DFT results

Pd3Te (I-4) by r2SCAN meta-GGA => occupation n_4d per Pd atom 9.3, centre of gravity of the occupied Pd 4d states with respect to the Fermi energy -2.81 eV, occupation n_5s per Te atom 1.7, centre of gravity of the occupied Te 5s states with respect to the Fermi energy -12.95 eV, occupation n_5p per Te atom 3.9, centre of gravity of the occupied Te 5p states with respect to the Fermi energy -5.33 eV